First-principles data

compound & space group & theory & bulk modulus [GPa] \\
\hline
Fr2Ga2Bi2O & C2/m & PBEsol & 22 \\